DFT results

When Ge diffusion along the Σ5 (210)[001] symmetric tilt grain boundary in fcc Cu is calculated with RPBE (remark: the same calculation in r2SCAN missed its lab check), the vacancy-mediated migration barrier of substitutional Ge on Cu sites along [001], as an Ge–vacancy pair is 0.53 eV, the vacancy-mediated migration barrier of substitutional Ge on Cu sites along [1-20], as an Ge–vacancy pair is 0.53 eV, the germanium interstitial or interstitialcy migration barrier in the [001] direction is 0.57 eV and the germanium interstitial or interstitialcy migration barrier in the [1-20] direction is 0.86 eV.